First-principles data

formula	case	functional	remark	result
α-cristobalite SiO₂(101) surface with 4.9 single silanols/nm²	etch step (*O)2(*S)SiF + HCl(g) → (*O)2SiClF + *SH (HCl breaking the Si-S back bond; S in place of one of the site's O neighbours), 1.63 nm² cell	RPBE//r2SCAN+rVV10	not checked against measurements	initial-state adsorption energy Ead (negative for binding) -0.05 eV; reaction energy ΔEr (product relative to isolated reactants) 1.46 eV
H-passivated Si(110), one H per top Si	reaction Si-H* + HfCl4 → Si-HfCl3* + HCl (ligand exchange on a hydrogen-ended surface), 1.25 nm² cell	ωB97M-V//r2SCAN+rVV10	not checked against measurements	pre-reaction adsorption energy, negative when bound -0.46 eV; reaction energy ΔE, separated reactants → separated products 1.58 eV; E_rxn with the gaseous product still adsorbed, relative to the separated reactants 1.37 eV; desorption energy of the volatile product 0.21 eV